First-principles data

A loss peak (mostly the scissor of NH2 bonded to Si) in the infrared difference spectrum (after less before, reacting groups only, field normal to the surface, 20 cm-1 line width) of the step N-H* + HfCp(NMe2)3 → N-Hf(C5H5)(NMe2)2* + HNMe2 on β-Si3N4(0001) functionalized with NH2 at 6.0/nm² and NH at 6.0/nm² (1.5 nm² cell) was studied in r2SCAN+rVV10 (remark: not checked against measurements; the product may have lower forms), where its IR int. loss (normalized per cell, height-matched single line) equals 80 km/mol. A loss peak (mostly the O-H stretch of OH bonded to two Al; the higher in wavenumber of 2 such) in the infrared difference spectrum (after less before, reacting groups only, field normal to the surface, 20 cm-1 line width) of the step O-H* + SiH3(NSi2H6) → O-SiH3* + disilazane on hydroxylated alpha-Al2O3 (0001) carrying 15.3 × 10¹⁴ bridging OH/cm² (1.4 nm² cell) was studied in r2SCAN+rVV10 (remark: not checked against measurements; the product may have lower forms), where its IR int. loss (normalized per cell, height-matched single line) equals 13 km/mol. A loss peak (mostly the O-H stretch of OH bonded to Si) in the infrared difference spectrum (after less before, reacting groups only, field normal to the surface, 20 cm-1 line width) of the step O-H* + RuCp2 → O-Ru(C5H5)* + CpH on hydroxylated (101) face of α-cristobalite SiO2 with 4.9 OH nm⁻² present as single silanols (1.6 nm² cell) was studied in r2SCAN+rVV10 (remark: not checked against measurements; the product may have lower forms), where its IR int. loss (normalized per cell, height-matched single line) equals 7.6 km/mol. Within r2SCAN+rVV10, a loss peak (mostly the Si-H stretch of SiH bonded to three Si; the higher in wavenumber of 2 such) in the infrared difference spectrum (after less before, reacting groups only, field normal to the surface, 20 cm-1 line width) of the step SiH2CH3* → SiH* + CH4(g) (at two bonded surface atoms (Si-SiH2CH3 and Si-H)) on otherwise H-covered Si(110) (1.3 nm² cell) (remark: not checked against measurements; this method's intensities are noisy on Si and Ge, and weak ones by twofold or more; the product may have lower forms) is found to have an IR int. loss (normalized per cell, height-matched single line) of 2.5 km/mol.